Within PBE, the point defect v_N^0 (next to 3 Ti and 3 V) in N3TiVZr (P3m1, trigonal) (24-site supercell) is found to have a density of states N(E) averaged over approximately EF ± 0.4 eV of 0.488 states/eV per atom and a net spin magnetization integrated over the cell of 0.058 μB.

Within PBE+D3(BJ), ordered ZrBr1.5Cl2.5 (P1, triclinic) is found to have a D_calc of 3.393 g/cm3, a mean nearest-neighbor separation of 2.440 Å, a unit cell dimension a of 6.298 Å, a b-axis length of 6.469 Å, a lattice parameter c of 7.594 Å and an average nearest-neighbor distance for chlorine atoms of 2.431 Å.

The (100) surface of R-niobium(V) oxide (d_slab = 19.3 Å) was studied in PBEsol, where its surface energy σ equals 0.72 J m-2.

galena (lead(II) sulfide) was studied in PBE, where its G_VRH equals 29.68 GPa, its Young's modulus E in the Hill approximation equals 74.91 GPa, its single-crystal elastic constant C11 equals 122.5 GPa, its single-crystal elastic constant C12 equals 17.50 GPa, its single-crystal elastic constant C44 equals 19.87 GPa and its Voigt-Reuss-Hill Poisson ratio ν_VRH equals 0.262. Experimentally, it has a shear modulus of 31.9 GPa (galena, 298 K, Voigt-Reuss-Hill average), a Young's modulus of 83.3 GPa (galena), a C11 of 127 GPa (rock salt, 300 K), a C12 of 29.8 GPa (cubic), a C44 of 25 GPa (single crystal) and a Poisson's ratio of 0.28 (rock salt, ultrasonic sound velocity).